Calculated properties

compound & space group & case & experimental value & method & remark & work function Φ [eV] \\
\hline
B1 indium arsenide(001) slab & - & 8.6 Å thin film & InAs (F-43m): work function = 5.07 eV & DFT-LDA & - & 4.99 \\
clinocervantite (antimony tetroxide) & - & (110) surface plane, 10.1 Å thin film & - & DFT (PBE) & - & 5.76 \\
cubic NiMg(110) slab & Pm$\bar{3}$m & 10.6 Å thin film & - & r²SCAN+rVV10 & - & 4.16 \\
Mg2SnSiN4 & I-4 & (100) surface, 7.1 Å film & - & DFT (PBEsol) & - & 5.40 \\
orthorhombic Hf$_3$CN$_2$(001) slab & Immm & 9.6 Å thin film & - & DFT (r2SCAN) & - & 2.78 \\
hexagonal TiPdGe(10$\bar{1}$0) slab & P$\bar{6}$2m & 13.2 Å thin film & - & optB88-vdW & - & 4.45 \\
rhombohedral ScSbSeTe$_2$ & R3m & 2D form, 3-layer stack & - & rVV10 & doubtful & 4.28 \\
Ti2Sn2S7Se & Cm & sheet, 2 layers & - & PBE+D3(BJ) & - & 6.10 \\
trigonal ditantalum nitride (Ta$_2$N) & P$\bar{3}$m1 & (10$\bar{1}$0) surface plane, 8.1 Å thin film & - & DFT (r2SCAN) & - & 4.09 \\
orthorhombic Ca$_2$GaSn(010) slab & Amm2 & 4.5 Å thin film & - & DFT-LDA & - & 2.17 \\
Pt2STe & R3m & sheet, 4 layers & - & PBE+D3(BJ) & doubtful & 4.59 \\
FePtNi & P3m1 & (11-20) surface, 5.3 Å film & - & DFT (PBEsol) & - & 4.79 \\
WAl2 & Cmmm & (100) surface, 7.3 Å film & - & DFT (PBE) & - & 4.46 \\
tetragonal Mo$_2$Cr(110) slab & I4/mmm & 8.7 Å thin film & - & rVV10 & doubtful & 4.88 \\
hexagonal Mg$_3$Au(0001) slab & P6$_3$/mmc & 8.6 Å thin film & - & LDA+SOC & - & 3.37 \\
tetragonal TiCoCuAl(110) slab & P4mm & 9.9 Å thin film & - & r²SCAN+rVV10 & - & 4.42 \\